Simulation summary

crystal; space group; case; functional; ¹⁷O principal hyperfine coupling constant (smallest in magnitude) [MHz]; principal component of A(¹⁷O) with the second-largest magnitude [MHz]; ¹⁷O A-tensor eigenvalue of largest magnitude [MHz]; core-polarization contribution to the ¹⁷O isotropic hyperfine coupling constant [MHz]
ordered Hf0.5Zr0.5O2; Pc; O vacancy adjacent to a N substitutional on O, polar orthorhombic phase, Hf and Zr in alternate (001) planes, charge 0, spin 1/2, on the O site with 1 Hf and 2 Zr at a mean 2.11 Å and the O site with 2 Hf and 2 Zr at a mean 2.19 Å, about C1 symmetry, nucleus: O with 2 Hf at 2.04 to 2.13 Å and 1 Zr at 2.16 Å, 3.19 Å from the atom with the most spin; DFT-HSE06; -8.70; -8.81; -20.4; 2.86